DFT results

Formula & Symmetry & System & Method & Result \\
\hline
La5Ag2Sb & I4/mcm & Li substituting for Ag, 1 in 8 & DFT-r2SCAN & lattice constant a 8.607 Å; lattice constant c 13.47 Å; mean distance from the doped site to its 9 nearest neighbours 3.305 Å; change in volume per atom 0.036 % \\
Sb4 Te3 & No. 166 & selenium substitutional on tellurium (3-fold site), 8.33% Se doping & DFT-r2SCAN & lattice constant a 4.298 Å; lattice constant c 43.44 Å; mean distance from the doped site to its 3 nearest neighbours 2.822 Å; change in volume per atom -0.735 % \\